First-principles data

We ran r2SCAN on Ti substituting for Nb (site 2 of 2) in TaNb2WP4 (space group Pmm2) (1 in 8) and found that its substitution energy E_sub is -0.4 eV.
When P substituting for S (site 3 of 3) in Sc6GeS5 (space group C2/m) (1 in 20) is calculated with BEEF-vdW (remark: doubtful: it includes the strain energy of another functional's geometry), the substitution energy E_sub is 0.5 eV.
When a tin dopant on a silicon site in wurtz-stannite Cu₂HgSiS₄ (1/4 substitution) is calculated with LDA (remark: doubtful: it includes the strain energy of another functional's geometry), the substitution energy E_sub is 1.3 eV.
We ran r²SCAN+SOC on a gallium dopant on an aluminum site (site 4 of 4) in trigonal CaMg₃Al₈ (space group No. 156) (1/24 substitution) (remark: doubtful: it includes the strain energy of another functional's geometry) and found that its substitution energy E_sub is -0.2 eV.
We ran r2SCAN on a zinc dopant on a germanium site in monoclinic Cu₂GeTe₃ (space group No. 8) (1/5 substitution) and found that its substitution energy E_sub is -0.9 eV.
When As substituting for S in Hg5S2Te3 (space group I-4m2) (1 in 10) is calculated with MACE-MPA-0 (machine-learned potential), the substitution energy E_sub is 0.6 eV.
We ran r²SCAN+SOC on a silver dopant on a platinum site in rhombohedral Mg₄Pt₂PdAu (space group No. 166) (1/8 substitution) (remark: doubtful: it includes the strain energy of another functional's geometry) and found that its substitution energy E_sub is 1.3 eV.
We ran PET-OMat-S+D3(BJ) (machine-learned potential) on a lead dopant on an aluminum site in monoclinic ScInAlN₃ (space group No. 10) (1/4 substitution) and found that its substitution energy E_sub is 4.7 eV.
When Cd substituting for Hg (5-fold site) in HgTeO3 (space group P-1) (1 in 8) is calculated with SOGGA (remark: doubtful: it includes the strain energy of another functional's geometry), the substitution energy E_sub is -1.7 eV.
When a palladium dopant on a gold site in hexagonal LaAuBi (space group No. 194) (1/12 substitution) is calculated with r2SCAN, the substitution energy E_sub is -0.1 eV.
When H substituting for N (next to 3 Hf and 3 Zr) in Hf2ZrN2 (space group R3m) (1 in 14) is calculated with rev-vdW-DF2 (remark: doubtful: it includes the strain energy of another functional's geometry), the substitution energy E_sub is 3.6 eV.
We ran r²SCAN+D3(BJ) on Si substituting for P (site 3 of 4) in In5Ga3P4As4 (space group R3m) (1 in 12) and found that its substitution energy E_sub is 1.9 eV.
When a platinum dopant on a gold site in tetragonal Sc₃NiAu₂ (space group No. 123) (1/8 substitution) is calculated with PBEsol, the substitution energy E_sub is -0.8 eV.
We ran HSE06 on a beryllium dopant on an aluminum site in monoclinic WAlO₄ (space group No. 12) (1/6 substitution) (remark: doubtful: it includes the strain energy of another functional's geometry) and found that its substitution energy E_sub is 3.3 eV.
We ran MS-PBEl on a ruthenium dopant on a bismuth site in eulytite-type Bi₄Ge₃O₁₂ (1/8 substitution) (remark: doubtful: it includes the strain energy of another functional's geometry) and found that its substitution energy E_sub is 3.0 eV.
We ran TM on Pb substituting for Ga (site 2 of 2) in InGaSe2 (space group Pmm2) (1 in 8) (remark: doubtful: it includes the strain energy of another functional's geometry) and found that its substitution energy E_sub is 1.4 eV.